{"compound": "SnGeTiO6", "space_group": "P312", "method": "DFT (PBEsol)", "B_0 [GPa]": 208}
{"compound": "TaRhPb", "space_group": "F-43m", "method": "DFT (PBEsol)", "static dielectric constant ε_0": 30.5}
{"compound": "Sr4SiGeO8", "space_group": "F222", "method": "B3LYP", "calculated lowest direct bandgap [eV]": 5.680}
{"compound": "La2ScSn2", "space_group": "Immm", "method": "HSE06 hybrid DFT", "E_f [eV atom⁻¹]": -0.82}
{"compound": "B3PAsSb", "space_group": "P3m1", "method": "revTPSS", "calculated electronic band gap [eV]": 0.39}
{"compound": "Ti4C2AsP", "space_group": "P-6m2", "method": "PET-OMAD-S (machine-learned potential)", "isotropic shear modulus μ (Hill approximation) [GPa]": 107.8, "E_VRH [GPa]": 268.9, "second-order elastic constant C11 [GPa]": 269.6, "second-order elastic constant C12 [GPa]": 111.1, "second-order elastic constant C13 [GPa]": 131.6, "second-order elastic constant C33 [GPa]": 319.6}
{"compound": "TiNb5C3", "space_group": "P31m", "method": "SevenNet-0 (machine-learned potential)", "maximum zone-centre vibrational frequency of the computational cell [cm^-1]": 594.2}
{"compound": "NaLiBe2As2", "space_group": "P-3m1", "method": "WC", "electron band mass [m_e]": 0.38}